DFT results

Formula & Case & Theory & Remark & Reaction barrier with respect to the adsorbed initial state [eV] & TS energy relative to isolated reactants [eV] & Reverse activation energy relative to the adsorbed products [eV] \\
\hline
(101)-oriented alpha-cristobalite SiO$_{2}$ with a silanol number of 4.9 OH/nm2 (all single silanols) & reaction O-Pd(acac)* + N2H4 → O-Pd(NHNH2)* + Hacac (co-reactant's ligand exchange; following O-H* + Pd(acac)2 → O-Pd(acac)* + Hacac; the grafted Pd is bonded to one O and one OH of the surface), 1.63 nm² cell & rev-vdW-DF2//r2SCAN+rVV10 & r2SCAN+rVV10 missed its lab check on barriers; a barrierless path may exist & 1.52 & -0.26 & -0.01 \\